Calculated properties

Task: estimate the DD-RSH-CAM result for interstitial Au in ZnO (remark: a lower state may be missing; a charge may not be stable; this method missed its lab check on levels).
Answer: full width at half maximum of the emission band at room temperature for electron capture at charge +2 0.59 eV